DFT results

* CaMoO₃(SeO₃) (space group P1̄, #2): r2SCAN + spin-orbit coupling valence-band spin splitting Δv 0.00 meV, k-linear spin-splitting coefficient of the valence band 0.00 eV Å, spin-orbit-induced spin splitting in the conduction band 0.00 meV, conduction-band spin-splitting coefficient α 0.00 eV Å
* C11H10Br2O3 (space group P21): r2SCAN + spin-orbit coupling valence-band spin splitting Δv 4 meV, spin-orbit-induced spin splitting in the conduction band 0.00 meV
* Ga₂GeO₅ (space group Cmcm, #63): r2SCAN + spin-orbit coupling valence-band spin splitting Δv 0.00 meV, k-linear spin-splitting coefficient of the valence band 0.00 eV Å, spin-orbit-induced spin splitting in the conduction band 0.00 meV, conduction-band spin-splitting coefficient α 0.00 eV Å
* C16H13N3O (space group Pc): r2SCAN + spin-orbit coupling valence-band spin splitting Δv 0.00 meV, spin-orbit-induced spin splitting in the conduction band 0.00 meV
* Sr₆YSc(BO₃)₆ (space group R3̄, #148): r2SCAN + spin-orbit coupling valence-band spin splitting Δv 0.00 meV, k-linear spin-splitting coefficient of the valence band 0.00 eV Å, spin-orbit-induced spin splitting in the conduction band 0.00 meV, conduction-band spin-splitting coefficient α 0.00 eV Å
* SrHg₂Cl₆ (space group C2/m, #12): r2SCAN + spin-orbit coupling valence-band spin splitting Δv 0.00 meV, k-linear spin-splitting coefficient of the valence band 0.00 eV Å, spin-orbit-induced spin splitting in the conduction band 0.00 meV, conduction-band spin-splitting coefficient α 0.00 eV Å
* AcOCl (space group P4/nmm, #129): r2SCAN + spin-orbit coupling valence-band spin splitting Δv 0.00 meV, k-linear spin-splitting coefficient of the valence band 0.00 eV Å, spin-orbit-induced spin splitting in the conduction band 0.00 meV, conduction-band spin-splitting coefficient α 0.00 eV Å
* BiPS₄ (space group Ibca, #73): r2SCAN + spin-orbit coupling valence-band spin splitting Δv 0.00 meV, k-linear spin-splitting coefficient of the valence band 0.00 eV Å, spin-orbit-induced spin splitting in the conduction band 0.00 meV, conduction-band spin-splitting coefficient α 0.00 eV Å